DFT results

* Si2GeSn in P3m1, trigonal, point defect Mg_{Sn}, 25% Mg-doped: r2SCAN N(E) within ~0.4 eV of E_F 0.163 states/eV per atom
* ZrSiC2 in R3m, (11-20) surface, 9.9 Å film: revPBE EA 2.66 eV